Relaxed structures from a DFT study of interstitial B at the C core of the basal 90° Shockley partial in SiC (P63mc)

They can include metastable forms and reference structures, such as a clean host or a free molecule. Learned potentials proposed many of the starting structures, and made any amorphous part.

The defect in the dipole's cell (BC448Si448, charge -1), relaxed in r2SCAN:
897
Lattice="19.5304 -20.1947 -1.4829 17.7455 20.1947 1.5496 0 0 12.3107" pbc="T T T"
C 19.088 -17.973 -0.001
Si 20.894 -17.352 0.011
C 20.984 -15.458 0.021
C 15.687 -15.42 -0.001
Si 17.463 -14.801 0.011
Si 22.783 -14.845 0.03
C 17.499 -12.907 0.025
C 22.819 -12.936 0.042
Si 15.737 -12.27 0.02
Si 21.046 -12.297 0.036
C 10.43 -10.399 0.019
C 15.736 -10.391 0.03
C 21.055 -10.4 0.046
Si 13.962 -9.765 0.026
Si 19.275 -9.765 0.041
C 8.645 -7.937 0.014
C 13.939 -7.887 0.033
Si 10.411 -7.32 0.02
Si 15.697 -7.252 0.042
C 10.394 -5.464 0.022
C 31.796 -5.321 0.037
Si 6.907 -4.852 -0.004
Si 12.13 -4.79 0.046
Si 28.172 -4.582 0.039
C 6.95 -2.99 -0.025
C 33.707 -2.816 0.014
C 28.162 -2.606 0.005
Si 5.257 -2.277 -0.018
Si 31.945 -2.151 -0.009
Si 26.394 -12.334 0.057
C 26.4 -10.411 0.059
Si 24.621 -9.763 0.056
C 19.253 -7.868 0.051
C 24.615 -7.843 0.065
C 29.966 -7.832 0.055
Si 21.026 -7.238 0.06
Si 26.396 -7.188 0.068
C 15.649 -5.37 0.054
C 20.975 -5.346 0.075
C 26.38 -5.265 0.08
Si 17.399 -4.727 0.065
Si 22.742 -4.7 0.087
C 12.069 -2.909 0.062
C 17.296 -2.836 0.079
C 22.633 -2.805 0.114
Si 10.293 -2.359 0.083
Si 15.502 -2.214 0.073
Si 20.809 -2.191 0.099
Si 26.227 -2.079 0.13
C 15.317 -0.328 0.082
C 20.604 -0.306 0.115
Si 13.501 0.287 0.097
Si 18.803 0.323 0.092
Si 24.059 0.369 0.186
C 9.901 -0.53 0.284
C 25.849 -0.222 0.297
C 8.234 -0.55 1.159
C 29.606 -0.195 1.31
Si 31.393 0.389 1.437
Si 18.236 -17.333 1.536
C 18.326 -15.441 1.549
Si 14.833 -14.77 1.54
C 7.769 -5.483 1.539
C 4.384 -2.897 1.521
C 30.98 -2.762 1.541
Si 7.869 -2.381 1.472
Si 2.663 -2.226 1.512
Si 29.196 -2.052 1.506
C 2.844 -0.331 1.501
C 34.837 -0.294 1.517
Si 4.668 0.277 1.508
Si 36.635 0.33 1.545
C 4.923 2.168 1.505
C 31.579 2.278 1.509
Si 6.783 2.736 1.509
Si 33.353 2.885 1.529
Si 28.168 3.028 1.529
C 6.829 4.653 1.528
C 28.183 4.877 1.544
Si 29.951 5.461 1.545
C 12.208 9.775 1.55
Si 10.429 10.431 1.545
C 15.787 12.305 1.539
C 21.089 12.275 1.55
Si 17.569 12.924 1.542
Si 12.232 12.97 1.534
C 22.884 14.746 1.548
C 17.615 14.814 1.53
Si 19.401 15.437 1.536
Si 14.079 15.481 1.518
C 19.495 17.331 1.529
Si 17.761 17.987 1.514
C 23.66 -15.486 1.572
Si 20.113 -14.818 1.561
C 25.495 -12.966 1.594
C 14.857 -12.887 1.556
C 20.153 -12.919 1.573
Si 13.093 -12.258 1.553
Si 18.385 -12.285 1.567
Si 23.719 -12.314 1.586
C 13.086 -10.391 1.562
C 18.39 -10.396 1.577
C 23.728 -10.405 1.592
Si 11.311 -9.783 1.559
Si 16.615 -9.761 1.572
Si 21.946 -9.766 1.588
Si 27.291 -9.762 1.6
C 11.295 -7.919 1.561
C 16.59 -7.873 1.581
C 21.93 -7.861 1.598
C 27.292 -7.83 1.604
Si 7.762 -7.336 1.55
Si 13.051 -7.279 1.572
Si 18.355 -7.245 1.59
Si 23.708 -7.22 1.606
Si 29.073 -7.179 1.593
C 13.017 -5.41 1.581
C 18.302 -5.358 1.603
C 23.668 -5.319 1.621
C 29.082 -5.242 1.581
Si 9.534 -4.888 1.577
Si 14.755 -4.744 1.594
Si 20.061 -4.719 1.615
Si 25.445 -4.653 1.629
Si 30.91 -4.664 1.572
C 9.549 -3.064 1.601
C 14.667 -2.855 1.606
C 19.952 -2.825 1.633
Si 12.881 -2.249 1.608
Si 18.146 -2.202 1.621
Si 34.635 -2.188 1.551
C 12.671 -0.364 1.622
C 17.964 -0.316 1.627
Si 16.159 0.312 1.617
C 10.553 2.1 1.586
C 15.973 2.206 1.605
C 21.267 2.229 1.628
C 26.434 2.394 1.635
Si 12.339 2.779 1.592
Si 17.728 2.839 1.61
Si 23.001 2.878 1.636
C 12.262 4.68 1.576
C 17.637 4.728 1.594
C 22.935 4.763 1.606
Si 8.638 5.271 1.557
Si 14.041 5.335 1.581
Si 19.397 5.366 1.597
Si 24.674 5.438 1.595
C 8.643 7.208 1.552
C 14.004 7.242 1.568
C 19.35 7.257 1.581
C 24.651 7.308 1.578
C 29.957 7.331 1.561
Si 12.212 7.86 1.561
Si 17.568 7.878 1.575
Si 22.876 7.898 1.58
Si 28.184 7.937 1.562
C 17.55 9.768 1.561
C 22.858 9.768 1.569
Si 15.775 10.405 1.553
Si 21.087 10.393 1.563
Si 26.399 10.396 1.569
Si 22.862 12.879 1.556
C 25.356 -2.751 1.664
Si 23.496 -2.161 1.658
C 23.235 -0.281 1.709
Si 10.815 0.202 1.699
Si 21.44 0.337 1.661
Si 26.626 0.548 1.88
Si 28.825 0.554 2.813
Si 7.594 0.18 2.933
C 7 -2.959 3.041
Si 5.308 -2.252 3.036
C 5.593 -0.373 2.98
C 32.21 -0.262 2.991
Si 2.011 0.312 3.028
Si 34.004 0.35 3.045
C 7.722 2.084 3.035
C 2.225 2.205 3.034
C 29.008 2.401 3.047
Si 4.053 2.811 3.043
C 19.089 -17.973 3.076
Si 20.895 -17.352 3.089
C 20.984 -15.458 3.1
C 15.687 -15.42 3.077
Si 17.462 -14.801 3.089
Si 22.784 -14.846 3.113
C 17.499 -12.907 3.103
C 22.819 -12.937 3.123
Si 15.737 -12.27 3.098
Si 21.046 -12.297 3.116
Si 26.395 -12.336 3.136
C 10.431 -10.398 3.098
C 15.736 -10.391 3.108
C 21.055 -10.4 3.124
C 26.401 -10.413 3.137
Si 13.962 -9.766 3.104
Si 19.275 -9.765 3.119
Si 24.621 -9.763 3.134
C 8.645 -7.936 3.092
C 13.939 -7.889 3.112
C 19.253 -7.868 3.128
C 24.615 -7.843 3.143
C 29.966 -7.832 3.132
Si 10.415 -7.33 3.106
Si 15.697 -7.253 3.12
Si 21.025 -7.239 3.138
Si 26.396 -7.188 3.146
C 10.406 -5.483 3.116
C 15.649 -5.372 3.132
C 31.795 -5.321 3.114
Si 6.926 -4.833 3.069
Si 12.14 -4.8 3.125
Si 17.399 -4.728 3.143
Si 28.172 -4.582 3.117
C 12.095 -2.93 3.141
C 33.705 -2.816 3.091
C 28.162 -2.606 3.083
Si 10.329 -2.352 3.148
Si 15.503 -2.215 3.148
Si 31.943 -2.151 3.069
C 13.284 2.178 3.132
C 34.193 2.241 3.069
Si 9.588 2.678 3.108
Si 15.05 2.822 3.137
Si 30.765 2.95 3.054
C 9.548 4.62 3.1
C 14.96 4.715 3.123
C 20.294 4.738 3.14
C 25.554 4.838 3.135
C 30.813 4.824 3.08
Si 5.941 5.304 3.069
Si 11.338 5.293 3.11
Si 16.729 5.355 3.128
Si 22.044 5.384 3.14
Si 27.307 5.477 3.093
C 11.32 7.218 3.1
C 16.683 7.253 3.114
C 22.006 7.269 3.122
C 27.301 7.338 3.1
Si 9.536 7.853 3.091
Si 14.894 7.872 3.106
Si 20.228 7.883 3.118
Si 25.526 7.923 3.114
C 9.538 9.779 3.084
C 14.883 9.771 3.093
C 20.208 9.765 3.105
C 25.514 9.783 3.109
Si 13.104 10.412 3.087
Si 18.437 10.4 3.097
Si 23.739 10.39 3.107
C 13.117 12.324 3.075
C 18.446 12.293 3.083
C 23.736 12.26 3.096
Si 14.907 12.94 3.075
Si 20.223 12.911 3.086
C 14.953 14.835 3.061
C 20.263 14.794 3.075
Si 22.043 15.411 3.081
Si 16.751 15.458 3.065
C 16.853 17.354 3.051
C 20.974 -5.346 3.152
C 26.38 -5.265 3.158
Si 22.742 -4.7 3.165
C 17.298 -2.837 3.156
C 22.633 -2.805 3.191
Si 20.809 -2.191 3.176
Si 26.227 -2.079 3.208
C 10.171 -0.53 3.228
C 15.324 -0.329 3.151
C 20.604 -0.306 3.193
Si 13.505 0.281 3.154
Si 18.805 0.322 3.168
C 18.632 2.215 3.152
C 23.878 2.26 3.182
Si 20.377 2.852 3.161
Si 25.576 2.976 3.172
Si 24.058 0.368 3.264
C 25.848 -0.222 3.375
C 29.606 -0.194 4.388
C 2.874 -0.331 4.545
Si 4.72 0.267 4.528
Si 31.393 0.389 4.515
Si 18.235 -17.335 4.613
C 18.325 -15.443 4.627
Si 14.833 -14.77 4.618
Si 20.112 -14.82 4.639
C 14.857 -12.887 4.634
Si 13.093 -12.259 4.631
Si 18.385 -12.285 4.645
C 13.087 -10.392 4.641
Si 11.312 -9.784 4.641
Si 16.615 -9.761 4.65
C 11.297 -7.921 4.647
Si 7.763 -7.328 4.627
C 7.77 -5.47 4.621
Si 30.91 -4.664 4.649
C 4.399 -2.89 4.576
C 30.98 -2.762 4.619
Si 7.848 -2.384 4.61
Si 2.675 -2.225 4.573
Si 34.636 -2.188 4.624
Si 29.196 -2.052 4.585
C 7.95 -0.547 4.585
C 34.838 -0.294 4.589
Si 36.636 0.33 4.612
C 4.94 2.16 4.572
C 31.579 2.278 4.587
Si 6.801 2.715 4.59
Si 33.353 2.885 4.607
Si 28.168 3.028 4.606
C 6.836 4.64 4.607
C 28.183 4.877 4.622
Si 8.643 5.265 4.633
Si 29.951 5.461 4.623
C 8.644 7.205 4.629
C 14.005 7.243 4.646
C 29.957 7.331 4.639
Si 12.212 7.86 4.638
Si 28.184 7.938 4.641
C 12.208 9.775 4.627
C 17.551 9.769 4.637
C 22.858 9.768 4.647
Si 10.429 10.43 4.622
Si 15.776 10.405 4.63
Si 21.09 10.396 4.641
Si 26.398 10.397 4.648
C 15.789 12.306 4.616
C 21.094 12.281 4.627
Si 17.572 12.926 4.618
Si 22.867 12.89 4.63
Si 12.232 12.97 4.611
C 17.619 14.816 4.605
C 22.898 14.763 4.619
Si 19.408 15.442 4.609
Si 14.077 15.481 4.596
C 19.507 17.335 4.596
Si 17.77 17.988 4.585
C 17.949 19.885 4.566
C 25.497 -12.973 4.673
C 20.152 -12.92 4.651
Si 23.721 -12.316 4.664
C 18.39 -10.396 4.654
C 23.729 -10.406 4.67
Si 21.946 -9.767 4.666
Si 27.292 -9.76 4.677
C 16.59 -7.873 4.659
C 21.93 -7.861 4.676
C 27.292 -7.829 4.682
Si 13.053 -7.281 4.653
Si 18.355 -7.245 4.668
Si 23.708 -7.22 4.683
Si 29.073 -7.179 4.67
C 13.021 -5.413 4.664
C 18.302 -5.358 4.681
C 23.668 -5.319 4.699
C 29.083 -5.242 4.658
Si 9.536 -4.87 4.653
Si 14.757 -4.745 4.673
Si 20.061 -4.719 4.693
Si 25.445 -4.653 4.706
C 9.548 -3.036 4.674
C 14.676 -2.858 4.686
C 19.952 -2.826 4.711
C 25.355 -2.751 4.742
Si 12.891 -2.247 4.683
Si 18.147 -2.203 4.698
Si 23.496 -2.161 4.736
C 12.711 -0.364 4.694
C 17.966 -0.317 4.703
Si 10.829 0.198 4.725
Si 16.162 0.31 4.69
Si 21.437 0.336 4.74
C 10.558 2.102 4.656
C 15.973 2.205 4.678
C 21.266 2.228 4.706
C 26.434 2.394 4.713
Si 12.34 2.775 4.666
Si 17.728 2.839 4.685
Si 23 2.878 4.714
C 12.265 4.68 4.653
C 17.637 4.728 4.67
C 22.934 4.763 4.683
Si 14.043 5.335 4.658
Si 19.397 5.366 4.674
Si 24.673 5.438 4.673
C 19.351 7.258 4.658
C 24.651 7.308 4.656
Si 17.569 7.879 4.651
Si 22.876 7.898 4.658
C 23.234 -0.281 4.788
Si 26.626 0.548 4.958
Si 28.825 0.554 5.892
C 6.967 -2.975 6.148
Si 5.271 -2.27 6.119
Si 31.945 -2.151 6.146
C 5.464 -0.383 6.085
C 32.212 -0.263 6.069
Si 2.006 0.308 6.077
Si 34.007 0.349 6.121
C 7.698 2.067 6.146
C 2.234 2.199 6.107
C 34.193 2.24 6.146
C 29.008 2.401 6.125
Si 4.072 2.793 6.123
Si 30.765 2.95 6.132
C 4.137 4.697 6.135
C 14.953 14.836 6.137
C 20.268 14.797 6.149
Si 22.049 15.416 6.149
Si 16.752 15.458 6.139
C 16.854 17.354 6.121
C 19.09 -17.976 6.151
Si 20.896 -17.359 6.163
C 20.984 -15.462 6.176
C 15.687 -15.421 6.155
Si 17.462 -14.802 6.166
Si 22.784 -14.849 6.188
C 17.499 -12.908 6.18
C 22.818 -12.939 6.198
Si 15.737 -12.27 6.175
Si 21.046 -12.298 6.192
Si 26.395 -12.332 6.212
C 10.43 -10.399 6.177
C 15.736 -10.391 6.186
C 21.055 -10.401 6.201
C 26.401 -10.41 6.214
Si 13.963 -9.765 6.183
Si 19.275 -9.765 6.197
Si 24.622 -9.762 6.212
C 8.645 -7.934 6.168
C 13.94 -7.888 6.192
C 19.253 -7.868 6.206
C 24.615 -7.842 6.221
C 29.966 -7.831 6.21
Si 10.413 -7.318 6.185
Si 15.698 -7.253 6.199
Si 21.025 -7.238 6.215
Si 26.396 -7.188 6.223
C 10.4 -5.464 6.197
C 15.652 -5.372 6.211
C 20.974 -5.346 6.23
C 26.38 -5.264 6.235
C 31.796 -5.321 6.191
Si 6.914 -4.841 6.158
Si 12.139 -4.791 6.202
Si 17.401 -4.728 6.221
Si 22.742 -4.7 6.242
Si 28.172 -4.582 6.195
C 12.09 -2.922 6.219
C 17.302 -2.837 6.235
C 33.707 -2.816 6.167
C 28.162 -2.606 6.161
Si 10.322 -2.314 6.209
Si 15.51 -2.216 6.225
C 10.189 -0.499 6.246
C 15.339 -0.33 6.231
Si 7.342 0.18 6.181
Si 13.532 0.284 6.22
Si 18.798 0.321 6.249
C 13.297 2.182 6.207
C 18.628 2.215 6.231
Si 9.586 2.658 6.181
Si 15.057 2.824 6.212
Si 20.375 2.851 6.239
Si 25.576 2.976 6.249
C 9.547 4.612 6.178
C 14.965 4.717 6.2
C 20.293 4.738 6.218
C 25.554 4.838 6.213
C 30.812 4.824 6.158
Si 5.949 5.291 6.151
Si 11.34 5.292 6.186
Si 16.732 5.356 6.204
Si 22.044 5.384 6.218
Si 27.307 5.477 6.171
C 11.321 7.219 6.178
C 16.685 7.254 6.19
C 22.005 7.269 6.2
C 27.301 7.338 6.178
Si 9.538 7.856 6.167
Si 14.897 7.875 6.182
Si 20.228 7.883 6.195
Si 25.526 7.923 6.192
C 9.539 9.781 6.161
C 14.884 9.773 6.169
C 20.208 9.765 6.181
C 25.514 9.783 6.187
Si 13.105 10.415 6.163
Si 18.437 10.4 6.174
Si 23.74 10.392 6.183
C 13.117 12.326 6.151
C 18.447 12.294 6.16
C 23.738 12.263 6.171
Si 14.908 12.94 6.151
Si 20.224 12.912 6.162
C 22.632 -2.805 6.27
Si 20.807 -2.191 6.255
Si 26.227 -2.079 6.285
C 20.6 -0.306 6.272
Si 24.058 0.369 6.341
C 23.877 2.26 6.259
C 25.848 -0.222 6.453
C 29.608 -0.195 7.466
C 4.347 -2.934 7.636
Si 2.638 -2.234 7.646
C 2.794 -0.338 7.618
Si 4.6 0.246 7.608
Si 31.394 0.388 7.593
C 17.946 19.883 7.627
Si 18.237 -17.337 7.69
C 18.326 -15.444 7.704
Si 14.833 -14.77 7.695
Si 20.112 -14.821 7.715
C 25.495 -12.965 7.747
C 14.857 -12.887 7.711
C 20.152 -12.921 7.728
Si 13.092 -12.258 7.708
Si 18.385 -12.285 7.722
Si 23.719 -12.313 7.74
C 13.086 -10.391 7.719
C 18.39 -10.396 7.732
C 23.728 -10.404 7.747
Si 11.311 -9.781 7.718
Si 16.615 -9.761 7.728
Si 21.946 -9.766 7.743
C 11.296 -7.916 7.724
C 16.59 -7.873 7.738
Si 7.765 -7.332 7.704
Si 13.052 -7.276 7.731
Si 18.355 -7.244 7.746
Si 29.073 -7.178 7.748
C 7.769 -5.479 7.699
C 13.019 -5.405 7.744
C 29.083 -5.242 7.736
Si 9.523 -4.84 7.728
Si 30.911 -4.664 7.727
C 9.514 -2.979 7.75
C 30.981 -2.762 7.697
Si 7.785 -2.376 7.714
Si 34.638 -2.189 7.701
Si 29.197 -2.052 7.662
C 34.843 -0.295 7.666
Si 10.924 0.231 7.731
Si 36.643 0.326 7.687
C 4.949 2.133 7.675
C 10.594 2.132 7.73
C 31.579 2.278 7.665
Si 6.846 2.702 7.695
Si 12.367 2.795 7.737
Si 33.353 2.885 7.685
Si 28.168 3.028 7.684
C 6.844 4.636 7.699
C 12.278 4.694 7.73
C 17.636 4.728 7.749
C 28.183 4.877 7.7
Si 8.65 5.278 7.707
Si 14.052 5.342 7.733
Si 29.951 5.461 7.7
C 8.645 7.212 7.705
C 14.01 7.248 7.722
C 19.35 7.257 7.735
C 24.651 7.308 7.734
C 29.956 7.331 7.717
Si 12.218 7.869 7.712
Si 17.568 7.879 7.728
Si 22.876 7.899 7.736
Si 28.184 7.937 7.719
C 12.21 9.78 7.702
C 17.55 9.768 7.714
C 22.858 9.769 7.723
Si 10.43 10.432 7.699
Si 15.775 10.405 7.707
Si 21.088 10.394 7.718
Si 26.399 10.398 7.724
C 15.788 12.306 7.693
C 21.091 12.277 7.705
Si 17.57 12.924 7.695
Si 22.865 12.883 7.706
Si 12.232 12.97 7.688
C 17.617 14.815 7.68
C 22.89 14.752 7.692
Si 19.404 15.439 7.68
Si 14.079 15.481 7.672
C 19.502 17.332 7.657
Si 17.766 17.988 7.653
Si 27.292 -9.759 7.755
C 21.93 -7.86 7.753
C 27.292 -7.828 7.759
Si 23.708 -7.22 7.761
C 18.302 -5.358 7.76
C 23.668 -5.319 7.777
Si 14.758 -4.744 7.75
Si 20.061 -4.718 7.771
Si 25.445 -4.652 7.784
C 14.677 -2.856 7.764
C 19.951 -2.825 7.79
C 25.355 -2.751 7.82
Si 12.897 -2.245 7.75
Si 18.144 -2.202 7.779
Si 23.496 -2.161 7.814
C 12.735 -0.36 7.763
C 17.957 -0.317 7.789
Si 16.149 0.311 7.779
Si 21.438 0.337 7.817
C 15.969 2.205 7.761
C 21.266 2.229 7.784
C 26.434 2.394 7.791
Si 17.726 2.838 7.766
Si 23 2.878 7.791
C 22.934 4.763 7.761
Si 19.396 5.365 7.752
Si 24.673 5.438 7.75
C 7.615 -0.532 7.867
C 23.234 -0.281 7.865
Si 26.626 0.548 8.035
Si 28.825 0.554 8.969
C 32.214 -0.263 9.146
C 19.088 -17.976 9.232
Si 20.893 -17.358 9.242
C 15.687 -15.421 9.232
Si 17.462 -14.802 9.244
C 8.646 -7.933 9.247
Si 6.893 -4.879 9.232
C 6.9 -3.039 9.218
C 33.709 -2.816 9.245
C 28.163 -2.606 9.238
Si 5.16 -2.389 9.206
Si 31.946 -2.151 9.224
C 5.185 -0.505 9.179
B 6.661 -0.506 9.17
Si 1.992 0.304 9.178
Si 8.543 0.276 9.201
Si 34.01 0.348 9.199
C 7.9 2.127 9.217
C 2.225 2.195 9.187
C 34.194 2.239 9.223
C 29.008 2.401 9.202
Si 4.058 2.794 9.194
Si 30.765 2.95 9.21
C 4.133 4.699 9.208
C 30.812 4.824 9.235
Si 5.943 5.305 9.22
Si 27.307 5.477 9.248
Si 9.541 7.858 9.245
C 9.539 9.783 9.239
C 14.884 9.773 9.248
Si 13.105 10.415 9.242
C 13.117 12.326 9.23
C 18.441 12.289 9.237
C 23.736 12.263 9.25
Si 14.908 12.94 9.229
Si 20.215 12.903 9.24
C 14.954 14.836 9.215
C 20.25 14.784 9.225
Si 22.026 15.384 9.218
Si 16.753 15.457 9.216
C 16.858 17.354 9.198
C 20.983 -15.462 9.254
Si 22.782 -14.847 9.262
C 17.499 -12.908 9.258
C 22.818 -12.937 9.275
Si 15.737 -12.27 9.253
Si 21.046 -12.297 9.269
Si 26.394 -12.331 9.289
C 10.43 -10.399 9.254
C 15.736 -10.391 9.263
C 21.055 -10.4 9.279
C 26.4 -10.409 9.291
Si 13.963 -9.765 9.26
Si 19.275 -9.765 9.274
Si 24.621 -9.761 9.289
C 13.94 -7.887 9.269
C 19.254 -7.868 9.284
C 24.615 -7.842 9.298
C 29.966 -7.83 9.288
Si 10.411 -7.311 9.258
Si 15.698 -7.252 9.277
Si 21.026 -7.238 9.293
Si 26.397 -7.188 9.301
C 10.395 -5.45 9.266
C 15.65 -5.37 9.29
C 20.974 -5.346 9.308
C 26.381 -5.264 9.313
C 31.797 -5.321 9.269
Si 12.132 -4.778 9.277
Si 17.399 -4.727 9.3
Si 22.742 -4.7 9.32
Si 28.173 -4.582 9.273
C 12.08 -2.894 9.291
C 17.296 -2.835 9.315
C 22.632 -2.805 9.347
Si 10.32 -2.297 9.281
Si 15.5 -2.214 9.308
Si 20.808 -2.19 9.333
C 10.233 -0.405 9.317
C 15.304 -0.328 9.326
C 20.602 -0.306 9.35
Si 13.48 0.287 9.331
Si 18.801 0.322 9.327
C 13.283 2.182 9.298
C 18.63 2.216 9.309
C 23.877 2.26 9.337
Si 9.673 2.794 9.262
Si 15.052 2.823 9.297
Si 20.376 2.852 9.317
Si 25.576 2.976 9.327
C 9.59 4.684 9.257
C 14.962 4.717 9.28
C 20.293 4.738 9.296
C 25.554 4.838 9.29
Si 11.368 5.329 9.265
Si 16.731 5.355 9.284
Si 22.044 5.384 9.295
C 11.334 7.24 9.255
C 16.684 7.253 9.269
C 22.005 7.27 9.277
C 27.3 7.338 9.256
Si 14.897 7.875 9.262
Si 20.227 7.882 9.272
Si 25.526 7.924 9.269
C 20.206 9.763 9.258
C 25.514 9.785 9.265
Si 18.434 10.397 9.252
Si 23.739 10.392 9.261
Si 26.227 -2.079 9.363
Si 24.058 0.369 9.419
C 25.849 -0.222 9.53
C 7.571 -0.538 10.49
C 29.608 -0.195 10.543
Si 7.766 -2.374 10.728
Si 2.632 -2.235 10.75
Si 29.197 -2.052 10.739
C 2.784 -0.338 10.742
C 34.84 -0.295 10.748
Si 4.583 0.247 10.748
Si 31.395 0.388 10.67
C 4.943 2.135 10.717
C 31.58 2.278 10.742
Si 6.837 2.721 10.721
C 6.839 4.647 10.748
C 19.499 17.33 10.749
Si 17.762 17.985 10.738
C 17.938 19.881 10.718
Si 18.236 -17.335 10.769
C 18.326 -15.443 10.782
Si 14.833 -14.77 10.773
Si 20.112 -14.82 10.792
C 25.495 -12.967 10.823
C 14.857 -12.886 10.789
C 20.152 -12.92 10.805
Si 13.092 -12.258 10.786
Si 18.385 -12.285 10.8
Si 23.719 -12.314 10.816
C 13.086 -10.391 10.796
C 18.39 -10.396 10.809
C 23.728 -10.404 10.825
Si 11.311 -9.781 10.792
Si 16.615 -9.761 10.805
Si 21.946 -9.766 10.821
Si 27.291 -9.76 10.833
C 11.296 -7.916 10.795
C 16.59 -7.872 10.815
C 21.93 -7.86 10.831
C 27.292 -7.829 10.837
Si 7.765 -7.334 10.785
Si 13.051 -7.274 10.805
Si 18.355 -7.244 10.823
Si 23.708 -7.22 10.839
Si 29.073 -7.179 10.826
C 7.767 -5.479 10.776
C 13.014 -5.401 10.816
C 18.302 -5.357 10.837
C 29.083 -5.242 10.814
Si 9.518 -4.838 10.797
Si 14.754 -4.742 10.828
Si 20.061 -4.718 10.849
Si 30.911 -4.664 10.805
C 9.507 -2.968 10.809
C 4.342 -2.934 10.776
C 14.662 -2.851 10.844
C 30.982 -2.762 10.774
Si 12.875 -2.245 10.846
Si 34.637 -2.189 10.782
Si 36.639 0.327 10.775
C 10.564 2.129 10.841
C 15.972 2.207 10.839
Si 12.354 2.786 10.837
Si 17.727 2.839 10.843
Si 33.354 2.884 10.762
Si 28.168 3.028 10.762
C 12.27 4.688 10.812
C 17.636 4.729 10.827
C 22.934 4.763 10.838
C 28.183 4.877 10.777
Si 8.647 5.283 10.788
Si 14.048 5.339 10.817
Si 19.396 5.366 10.83
Si 24.673 5.438 10.828
Si 29.951 5.461 10.778
C 8.644 7.215 10.785
C 14.007 7.246 10.802
C 19.35 7.257 10.814
C 24.651 7.308 10.811
C 29.956 7.331 10.794
Si 12.217 7.869 10.797
Si 17.568 7.878 10.807
Si 22.876 7.898 10.813
Si 28.184 7.937 10.796
C 12.21 9.78 10.785
C 17.55 9.767 10.793
C 22.857 9.769 10.801
Si 10.429 10.432 10.778
Si 15.774 10.405 10.786
Si 21.085 10.39 10.796
Si 26.399 10.399 10.802
C 15.787 12.305 10.772
C 21.083 12.27 10.783
Si 17.568 12.923 10.774
Si 22.854 12.874 10.786
Si 12.233 12.97 10.767
C 22.866 14.739 10.775
C 17.615 14.814 10.76
Si 19.402 15.435 10.763
Si 14.08 15.481 10.751
C 23.668 -5.319 10.855
Si 25.445 -4.652 10.862
C 19.951 -2.825 10.867
C 25.356 -2.751 10.898
Si 18.145 -2.202 10.855
Si 23.496 -2.161 10.892
C 12.635 -0.363 10.904
C 17.96 -0.316 10.863
C 23.235 -0.281 10.942
Si 16.153 0.312 10.856
Si 21.439 0.337 10.894
C 21.267 2.229 10.861
C 26.434 2.394 10.868
Si 23 2.878 10.869
Si 10.777 0.23 10.951
Si 26.627 0.548 11.112
Si 28.825 0.554 12.046
Si 7.229 0.198 12.13
C 32.212 -0.263 12.225
C 5.418 -0.383 12.279
Si 1.99 0.31 12.278
Si 34.007 0.349 12.279
C 7.665 2.079 12.272
C 2.227 2.201 12.266
C 34.194 2.24 12.302
C 29.008 2.401 12.28
Si 4.063 2.801 12.266
Si 30.765 2.95 12.287
C 9.538 4.617 12.336
C 4.133 4.702 12.281
C 30.813 4.824 12.313
Si 5.944 5.301 12.293
Si 11.336 5.293 12.344
Si 27.307 5.477 12.326
C 11.319 7.219 12.332
C 16.684 7.253 12.348
C 27.301 7.338 12.333
Si 9.536 7.857 12.325
Si 14.896 7.874 12.341
Si 25.526 7.923 12.347
C 9.538 9.782 12.318
C 14.883 9.772 12.327
C 20.206 9.763 12.337
C 25.514 9.784 12.342
Si 13.104 10.415 12.322
Si 18.434 10.397 12.33
Si 23.739 10.391 12.339
C 13.117 12.326 12.309
C 18.44 12.289 12.316
C 23.735 12.262 12.328
Si 14.908 12.94 12.308
Si 20.215 12.902 12.319
C 14.953 14.835 12.294
C 20.248 14.783 12.309
Si 22.024 15.382 12.323
Si 16.752 15.457 12.297
C 16.856 17.354 12.282
C 13.292 2.182 12.375
C 18.631 2.216 12.386
C 23.878 2.26 12.414
Si 9.562 2.672 12.352
Si 15.056 2.825 12.375
Si 20.377 2.852 12.394
Si 25.577 2.976 12.405
C 14.963 4.717 12.359
C 20.293 4.739 12.374
C 25.554 4.838 12.368
Si 16.731 5.356 12.362
Si 22.044 5.384 12.373
C 22.005 7.269 12.355
Si 20.227 7.882 12.351
C 17.936 19.883 13.808
